DFT results

formula	space group	system	functional	remark	result
In₄Sb₃Bi	P4̄3m	biaxially strained by +4.5% in the (001) plane	PBEsol	without LO-TO splitting	highest-frequency Γ mode without LO–TO splitting 158 1/cm
CdGaAsS	R3m	-	r2SCAN	-	lowest zone-centre optic mode frequency (negative when imaginary) 52.09 1/cm